Ge (germanium) (Fd-3m, cubic), under a constant hydrostatic tension of 2 GPa, in tension along [100], other stresses relaxed, stress and strain counted from the hydrostatic state / r2SCAN / enthalpy change ΔH at a tensile strain of 15%: 149.0 meV per atom / enthalpy change ΔH at a tensile strain of 17.5%: 196.2 meV per atom / enthalpy change ΔH at a tensile strain of 20%: 247.0 meV per atom / enthalpy change ΔH at a tensile strain of 22.5%: 300.8 meV per atom / enthalpy change ΔH at a tensile strain of 25%: 356.7 meV per atom / enthalpy change ΔH at a tensile strain of 27.5%: 413.6 meV per atom
GaAs (gallium(III) arsenide) (F-43m, cubic), under a constant hydrostatic pressure of 4 GPa, in shear on (111) along [11-2], other stresses relaxed, stress and strain counted from the hydrostatic state / r2SCAN / enthalpy per atom relative to the unsheared state at a shear strain of 1.4%: 0.5 meV per atom / enthalpy per atom relative to the unsheared state at a shear strain of 3.5%: 3.2 meV per atom / enthalpy per atom relative to the unsheared state at a shear strain of 7%: 12.3 meV per atom / enthalpy per atom relative to the unsheared state at a shear strain of 10.5%: 26.6 meV per atom / enthalpy per atom relative to the unsheared state at a shear strain of 14%: 45.4 meV per atom / enthalpy per atom relative to the unsheared state at a shear strain of 17.5%: 67.8 meV per atom
CoSi₂ (cobalt disilicide) (Fm-3m, cubic), fluorite-type structure, under a constant hydrostatic pressure of 8 GPa, in shear on (001) along [110], other stresses relaxed, stress and strain counted from the hydrostatic state / r2SCAN / enthalpy per atom relative to the unsheared state at a shear strain of 1.4%: 0.8 meV per atom / enthalpy per atom relative to the unsheared state at a shear strain of 3.5%: 5.0 meV per atom / enthalpy per atom relative to the unsheared state at a shear strain of 7%: 19.8 meV per atom / enthalpy per atom relative to the unsheared state at a shear strain of 10.5%: 42.9 meV per atom
GaN (gallium(III) nitride) (P6₃mc, hexagonal), wurtzite structure, under a constant hydrostatic tension of 2 GPa, in shear on (0001) along [1-100], other stresses relaxed, stress and strain counted from the hydrostatic state / r2SCAN / enthalpy per atom relative to the unsheared state at a shear strain of 1.4%: 0.7 meV per atom / enthalpy per atom relative to the unsheared state at a shear strain of 3.5%: 4.2 meV per atom / enthalpy per atom relative to the unsheared state at a shear strain of 7%: 16.9 meV per atom / enthalpy per atom relative to the unsheared state at a shear strain of 10.5%: 37.7 meV per atom / enthalpy per atom relative to the unsheared state at a shear strain of 14%: 66.1 meV per atom / enthalpy per atom relative to the unsheared state at a shear strain of 17.5%: 101.5 meV per atom
TiN (titanium mononitride) (Fm-3m, cubic), under a constant hydrostatic pressure of 4 GPa, in tension along [100], other stresses relaxed, stress and strain counted from the hydrostatic state / r2SCAN (remark: past the first instability in r2SCAN) / enthalpy change ΔH at a tensile strain of 10%: 121.8 meV per atom / enthalpy change ΔH at a tensile strain of 12.5%: 172.5 meV per atom / enthalpy change ΔH at a tensile strain of 15%: 224.6 meV per atom / enthalpy change ΔH at a tensile strain of 17.5%: 276.4 meV per atom / enthalpy change ΔH at a tensile strain of 20%: 326.5 meV per atom